Formula  System  Theory  Remark  Result
amorphous InGaZnO4 with 6.9 OH groups/nm²  C atom (bonded to H and 2 C; C-C 1.41 to 1.42 Å) of intact adsorbed Pt(MeCp)Me3, coverage 0.86 × 10¹⁴ cm⁻²  r²SCAN+rVV10  one small patch, and a learned potential made the glass; the surface is metastable, as it has a lower form; partly dissociated, with a bond stretched by over 18%; a bond of the surface opens  internuclear distance of the carbon-hydrogen bond 1.08 Å; z coordinate relative to the highest non-hydrogen atom of the slab without adsorbate 1.8 Å
β-Si3N4 (0001) facet functionalized with NH2 at 6.0/nm² and NH at 6.0/nm²  C atom (in a molecule with no bond to the surface; bonded to 2 H and 2 C; one of 2 alike) of intact adsorbed BuOH, coverage 0.67 × 10¹⁴ cm⁻²  r²SCAN+rVV10  -  internuclear distance of the carbon-hydrogen bond 1.10 Å; shortest C–C bond 1.52 Å; longest C-C bond distance 1.53 Å; z coordinate relative to the highest non-hydrogen atom of the slab without adsorbate 3.6 Å
aminated (001) surface of monoclinic HfO2 with 3.8 bridging NH2 and 3.8 bridging OH groups per nm²  C atom (bonded to 3 H and C; one of 2 alike) of intact adsorbed iPrOH, coverage 0.95 × 10¹⁴ cm⁻²  r²SCAN+rVV10  the surface is metastable, as it has a lower form  internuclear distance of the carbon-hydrogen bond 1.09 Å; interatomic distance between bonded C atoms 1.52 Å; z coordinate relative to the highest non-hydrogen atom of the slab without adsorbate 2.9 Å
α-cristobalite SiO2(101) with 4.9 single silanols per nm²  C atom (in CH3O3Zn; bonded to 3 H and O) of the adsorbed product of the step O-ZnMe* + O3 → O-Zn(OOOMe)* (earlier: ZnMe2 binds at O-H and loses Me as CH4), coverage 0.61 per nm²  r²SCAN+rVV10  the product may have lower forms  internuclear distance of the carbon-hydrogen bond 1.09 Å; internuclear distance of the carbon-oxygen bond 1.43 Å; z coordinate relative to the highest non-hydrogen atom of the slab without adsorbate 3.2 Å
OH-terminated m-ZrO2(-111) (4.5 bridging OH nm⁻²)  C atom (bonded to 2 H and 2 C; one of 2 alike) of intact adsorbed Ru(EtCp)2, coverage 0.75 × 10¹⁴ cm⁻²  r²SCAN+rVV10  -  internuclear distance of the carbon-hydrogen bond 1.10 Å; shortest C–C bond 1.50 Å; longest C-C bond distance 1.52 Å; z coordinate relative to the highest non-hydrogen atom of the slab without adsorbate 2.8 Å
clean p(2×2)-reconstructed Si0.5Ge0.5(100) surface with asymmetric dimers  C atom (in C2H5; bonded to 2 H and C, and to Si of the surface) of reacted ZnEt2 (split into C2H5Zn (on Ge) and C2H5 (on Si)), coverage 0.82 × 10¹⁴ cm⁻²  r²SCAN+rVV10  one random arrangement of the alloy; other products may be lower  internuclear distance of the carbon-hydrogen bond 1.10 Å; interatomic distance between bonded C atoms 1.53 Å; r(C_ads–Si_surf) 1.89 Å; z coordinate relative to the highest non-hydrogen atom of the slab without adsorbate 1.4 Å
Ru(0001), with a quarter layer of O in hcp hollows (2×2)  C atom (in C8H20N2Si; bonded to 3 H and C; C-C 1.53 Å; one of 5 alike) of reacted SiH2(NHtBu)2 (split into C8H20N2Si (on O and Ru) and 2 × H (on Ru)), coverage 0.57 per nm²  r²SCAN+rVV10  other products may be lower  internuclear distance of the carbon-hydrogen bond 1.09 Å; z coordinate relative to the highest non-hydrogen atom of the slab without adsorbate 3.2 Å
beta-Ga2O3 (010) (clean surface)  C atom (bonded to H, 2 C and Hf) of intact adsorbed HfCp(NMe2)3, coverage 0.73 × 10¹⁴ cm⁻²  r²SCAN+rVV10  the surface is metastable, as it has a lower form; partly dissociated, with a bond stretched by over 18%; a bond of the surface opens  internuclear distance of the carbon-hydrogen bond 1.09 Å; shortest C–C bond 1.45 Å; longest C-C bond distance 1.46 Å; internuclear distance of the carbon-hafnium bond 2.41 Å; z coordinate relative to the highest non-hydrogen atom of the slab without adsorbate 4.0 Å
Si(100)(2×1) with 0.5 ML OH and 0.5 ML H paired on each dimer, with OH confined to one side of the row  C atom (bonded to 3 H and Al) of intact adsorbed AlMeCl2, coverage 0.85 × 10¹⁴ cm⁻²  r²SCAN+rVV10  the surface is metastable, as it has a lower form  internuclear distance of the carbon-hydrogen bond 1.09 Å; internuclear distance of the carbon-aluminum bond 1.93 Å; z coordinate relative to the highest non-hydrogen atom of the slab without adsorbate 2.9 Å
amorphous Al2O3 with 7.2 OH groups/nm²  C atom (in a molecule with no bond to the surface; bonded to H, 2 C and Ru; C-C 1.42 to 1.43 Å, C-Ru 2.19 Å; one of 2 alike) of intact adsorbed tricarbonyl(1,3-cyclohexadiene)ruthenium, coverage 0.90 × 10¹⁴ cm⁻²  r²SCAN+rVV10  one small patch, and a learned potential made the glass; the surface is metastable, as it has a lower form  internuclear distance of the carbon-hydrogen bond 1.08 Å; z coordinate relative to the highest non-hydrogen atom of the slab without adsorbate 2.9 Å
clean Ta(110) surface  C atom (in C5H5; bonded to H and 2 C, and to Ta of the surface) of the adsorbed product of the step RuCp2 → Ru(C5H5)* + C5H5*, coverage 0.81 × 10¹⁴ cm⁻²  r²SCAN+rVV10  the product may have lower forms  internuclear distance of the carbon-hydrogen bond 1.08 Å; shortest C–C bond 1.45 Å; longest C-C bond distance 1.46 Å; r(C_ads–Ta_surf) 2.22 Å; z coordinate relative to the highest non-hydrogen atom of the slab without adsorbate 2.4 Å